DFT results

Task: estimate the optB88-vdW result for L10 NiCu (space group P4/mmm) (+0.5% uniaxial strain along [110]).
Answer: average electron speed at the Fermi level 2.774 10⁵ m/s, elastic strain energy 0.110 meV/atom and σ_uniaxial (tensile > 0) 0.554 GPa

Task: estimate the DFT (r2SCAN) result for L12 titanium trialuminide (space group No. 221) (remark: doubtful).
Answer: average electron speed at the Fermi level 5.325 10⁵ m/s

Task: estimate the rev-vdW-DF2 result for B2 AlIr.
Answer: average electron speed at the Fermi level 4.461 10⁵ m/s, Hill-averaged shear modulus GH 92.48 GPa, VRH Young's modulus 244.6 GPa, elastic stiffness coefficient c11 303.9 GPa, elastic stiffness coefficient c12 192.8 GPa and elastic stiffness coefficient c44 130.1 GPa

Q: What does DFT-PBE give for NbTaAsP (space group No. 156) (remark: doubtful)?
A: The average electron speed at the Fermi level is 2.920 10⁵ m/s.

Task: estimate the DFT (r2SCAN) result for α-zirconium (remark: doubtful).
Answer: average electron speed at the Fermi level 3.527 10⁵ m/s

Task: estimate the DFT-PBE result for titanium monosilicide (TiSi) (space group No. 194).
Answer: average electron speed at the Fermi level 3.050 10⁵ m/s, ΔE (vs. Cmmm phase) 153.2 meV/atom, Hill-averaged shear modulus GH 39.50 GPa and VRH Young's modulus 105.5 GPa
In the lab, TiSi (Pnma) shows a Young's modulus of 214.84 GPa.

Q: What does DFT-PBEsol give for AuPd (space group No. 166) (+0.5% (0001) biaxial strain)?
A: The average electron speed at the Fermi level is 4.933 10⁵ m/s, the elastic strain energy is 0.697 meV/atom and the average in-plane stress (σxx + σyy)/2 (tensile > 0) is 1.246 GPa.

Q: What does DFT-PBE give for Hg2PCl (space group P3m1) (on the lattice of Cd2PCl) (remark: doubtful)?
A: The average electron speed at the Fermi level is 3.876 10⁵ m/s.

Task: estimate the DFT (LDA) result for In2CuAg (space group No. 99) (remark: doubtful).
Answer: average electron speed at the Fermi level 9.809 10⁵ m/s

Q: What does DFT-PBEsol give for Ag3In (space group P-3m1) (-1.2% biaxial strain in the (0001) plane) (remark: doubtful)?
A: The average electron speed at the Fermi level is 12.16 10⁵ m/s.

Q: What does DFT-PBE give for FePd (space group No. 166) (in the NiFe lattice)?
A: The average electron speed at the Fermi level is 4.544 10⁵ m/s and the largest single-site spin moment (m_max) is 2.659 μB.
In experiments on unstrained FePd (P4/mmm), the ordered moment is 2.9 μB (for Fe, neutron diffraction).

Q: What does DFT-PBE give for delta′-niobium nitride (remark: doubtful)?
A: The average electron speed at the Fermi level is 4.517 10⁵ m/s.

Q: What does PBE+SOC give for Hf (space group Fm-3m) (remark: doubtful)?
A: The average electron speed at the Fermi level is 4.323 10⁵ m/s.

Task: estimate the SCAN result for SnGe (space group P63/mmc).
Answer: average electron speed at the Fermi level 10.08 10⁵ m/s

Q: What does revPBE give for Au2SnBi (space group P-6m2) (remark: doubtful)?
A: The average electron speed at the Fermi level is 8.271 10⁵ m/s.

Q: What does DFT-PBE give for NiPtS2 (space group No. 47) (remark: doubtful)?
A: The average electron speed at the Fermi level is 2.459 10⁵ m/s.